Crystal; Space group; Theory; Result
Cr2O3F; Amm2, No. 38; r2SCAN+U; magnetization M 0.83 μ_B/atom
cesium vanadium oxide CsV2O5; P2_1/m, No. 11; r2SCAN; magnetization M 0.12 μ_B/atom
rubidium gold chloride RbAuCl2; I-42m, No. 121; HSE06; computed energy band gap 3.64 eV
magnesium vanadium nickel antimonide Mg2VNi3Sb3; Imm2, No. 44; r2SCAN; "crystal density 6.77 g/cm^3; formation energy with respect to competing phases -49 meV atom⁻¹; cohesion energy 3.73 eV/atom"
thallium platinum fluoride Tl2PtF6; Fm-3m, No. 225; HSE06; E_f -1.75 eV/atom
Co2V3O10; C2/m; r2SCAN; "max. atomic moment 0.36 μB; spontaneous magnetization 0.09 T; absolute spin polarisation at the Fermi level 100 %; lowest energy among non-FM spin configurations, referenced to FM 17 meV per magnetic atom"
Sr3CaN2Cl2; Cm, No. 8; HSE06; magnetization M 0.00 μ_B/atom
gadolinium bismuth scandium oxide GdBiSc2O6; Pmn2_1, No. 31; r2SCAN; "rigidity modulus 80 GPa; tensile modulus 206 GPa"
iron gallium boride Fe2GaB2; Cmmm, No. 65; r2SCAN; V/N 9.1 Å³ per atom
magnesium ruthenium phosphide MgRu2P2; I4/mmm, No. 139; r2SCAN; V/N 14.8 Å³ per atom
strontium calcium lutetium oxide SrCaLu2O5; Cmcm, No. 63; PBE; "crystal density 7.11 g/cm^3; formation energy with respect to competing phases 18 meV atom⁻¹; cohesion energy 6.26 eV/atom"
titanium iron silicide Ti3Fe10Si7; I4/mmm, No. 139; PBE; "crystal density 6.72 g/cm^3; formation energy with respect to competing phases 6 meV atom⁻¹; cohesion energy 5.46 eV/atom; density of states at the Fermi energy 0.17 per eV per atom"
CsBeF3; Cmc21; the Bethe-Salpeter equation (on r2SCAN's bands); "Bethe-Salpeter binding energy Eb of the first singlet exciton 1.632 eV; energy separation from S1 to the first bright excitonic state 0.000 meV; total oscillator strength of the first bright excitonic transition 0.52 per nm³; f_osc (first bright exciton, optimal polarization) 1.6 per nm³; singlet–triplet energy gap ΔEST 142.0 meV"
potassium bismuth selenide KBiSe2; R-3m, No. 166; G₀W₀@r2SCAN (with r2SCAN's spin-orbit coupling added); smallest vertical gap minus band gap by single-shot GW including spin-orbit effects 0.31 eV
PbFCl-type BiOBr; -; vdW-DF-cx; magnetization M 0.00 μ_B/atom
ZnSiTe3; C2/m, No. 12; vdW-DF3-opt2; magnetization M 0.00 μ_B/atom